With r²SCAN+rVV10, we obtain for Ni5GeS2 [I4/mmm] a bulk modulus of 67 GPa.